First-principles data

Within MS0, a Cd atom occupying a Zn lattice site (CdZn) in OSrTeZn (space group P2₁) (1 out of 8) (remark: doubtful: it includes the strain energy of another functional's geometry) is found to have a substitution energy of 0.37 eV.
A Rh atom occupying a Co lattice site (RhCo) (11-fold site) in Co₃Ge₂Zn₂ (space group R3̄m) (1 out of 12) was studied in DFT-r2SCAN, where its substitution energy equals -0.81 eV.
Within vdW-DF-cx, a vanadium atom occupying a W lattice site (next to 8 W) in Ta₄W₅ (space group I4/mmm) (1 out of 15) (remark: doubtful: it includes the strain energy of another functional's geometry) is found to have a substitution energy of 0.26 eV.
A Zn atom occupying a Si lattice site (ZnSi) in scheelite-type zirconium silicate (1 out of 8) was studied in DFT-PBEsol, where its substitution energy equals 8.04 eV.
Within MACE-MPA-0 (machine-learned potential), an I atom occupying a Br lattice site (IBr) in a sheet of Br₂NbS₂ (1 out of 12) is found to have a substitution energy of 0.54 eV.
Within HSE06+D3(BJ), Ge substituting for Ta in 1T-TaS2 (space group P-3m1) (1 in 9) is found to have a substitution energy of 2.52 eV.
A Tl atom occupying a Ga lattice site (TlGa) in As₄Ga₂MgSn (space group I4̄2m) (1 out of 8) was studied in DFT-HSE06 (remark: doubtful: it includes the strain energy of another functional's geometry), where its substitution energy equals 1.06 eV.
As substituting for Ge (site 1 of 3) in SnGe7 (space group R3) (1 in 28) was studied in SevenNet-0 (machine-learned potential), where its substitution energy equals -0.12 eV.